{"compound": "near-interface V_O–H defect in the a-Al2O3/β-Ga2O3(-201) stack", "system": "z = 0.7 Å into amorphous Al2O3, with z = 0 at interface 2", "method": "r2SCAN", "remark": "one site in one model; the passivant doesn't stay bonded at the defect; its depth differs with its charge; this method missed its lab check", "O-H bond length (charge state +3) [Å]": 0.976, "harmonic O-H stretch wavenumber (charge state +3) [cm-1]": 3587, "anharmonic O-H stretch wavenumber (charge state +3) [cm-1]": 3408, "harmonic O-D stretch wavenumber (charge state +3) [cm-1]": 2611, "anharmonic O-D stretch wavenumber (charge state +3) [cm-1]": 2516}
{"compound": "O vacancy with added OH near the interface of SiO2 on Si(001) (model 2)", "system": "located in Si, interface 1 at a distance of 0.8 Å", "method": "r2SCAN", "remark": "one site in one model; this method missed its lab check", "O-H bond length (charge state +1) [Å]": 1.019, "harmonic O-H stretch wavenumber (charge state +1) [cm-1]": 2692, "harmonic O-D stretch wavenumber (charge state +1) [cm-1]": 1960, "anharmonic O-D stretch wavenumber (charge state +1) [cm-1]": 1662}
{"compound": "an O vacancy with added 2 H near the interface of orthorhombic Hf0.5Zr0.5O2(100) on amorphous SiO2", "system": "0.6 Å into the amorphous SiO2 from interface 1", "method": "r2SCAN", "remark": "one site in one model; the passivant doesn't stay bonded at the defect; this method missed its lab check", "O-H bond length (charge state +4) [Å]": 0.978, "harmonic O-H stretch wavenumber (charge state +4) [cm-1]": 3503, "anharmonic O-H stretch wavenumber (charge state +4) [cm-1]": 3272, "harmonic O-D stretch wavenumber (charge state +4) [cm-1]": 2550, "anharmonic O-D stretch wavenumber (charge state +4) [cm-1]": 2428}
{"compound": "V_O + H near the interface of amorphous HfO2 on single-layer MoS2", "system": "z = 1.1 Å into amorphous HfO2, with z = 0 at interface 1", "method": "r2SCAN+rVV10", "remark": "one site in one model; the passivant doesn't stay bonded at the defect; this method missed its lab check", "O-H bond length (charge state +3) [Å]": 1.013, "harmonic O-H stretch wavenumber (charge state +3) [cm-1]": 2769, "harmonic O-D stretch wavenumber (charge state +3) [cm-1]": 2016, "anharmonic O-D stretch wavenumber (charge state +3) [cm-1]": 1733}
{"compound": "a Ga dangling bond (backed by three N) with added OH near the interface of HfO2 on GaN(0001)", "system": "0.7 Å into the GaN from interface 1, the Ga face, (0001), of GaN against HfO2", "method": "r2SCAN", "remark": "one site in one model; the passivant also bonds to other atoms; its depth differs with its charge; this method missed its lab check", "O-H bond length (charge state 0) [Å]": 0.968, "harmonic O-H stretch wavenumber (charge state 0) [cm-1]": 3710, "anharmonic O-H stretch wavenumber (charge state 0) [cm-1]": 3532, "harmonic O-D stretch wavenumber (charge state 0) [cm-1]": 2701, "anharmonic O-D stretch wavenumber (charge state 0) [cm-1]": 2606}
{"compound": "V_In with 3 added H near the a-HfO2/a-In2O3 interface", "system": "z = 3.0 Å into amorphous In2O3, with z = 0 at interface 1", "method": "r2SCAN", "remark": "one site in one model; this method missed its lab check", "O-H bond length (charge state +6) [Å]": 0.995, "harmonic O-H stretch wavenumber (charge state +6) [cm-1]": 3092, "anharmonic O-H stretch wavenumber (charge state +6) [cm-1]": 2701, "harmonic O-D stretch wavenumber (charge state +6) [cm-1]": 2251, "anharmonic O-D stretch wavenumber (charge state +6) [cm-1]": 2049}